Computed values

DD-PBE0 predicts that Li4SiGeS6 (space group P1, triclinic) has a theoretical lowest direct bandgap of 4.390 eV.
HSE gives GaBiTa2O8 (space group Cm, monoclinic) (using the InGaTa2O8 cell parameters) a theoretical lowest direct bandgap of 4.280 eV.